Simulation summary

Sr$_2$CaAl [P4/mmm]; r²SCAN; ρ(300 K) 34.1 μΩ cm
PdAg$_3$ [P6$_3$/mmc]; PBEsol; ρ(300 K) 2.1 μΩ cm
CaAu4Ag2 [I4/mmm]; r²SCAN; ρ(300 K) 10.6 μΩ cm
Hf3Ru2Ir [P4/mmm]; r²SCAN; ρ(300 K) 29.9 μΩ cm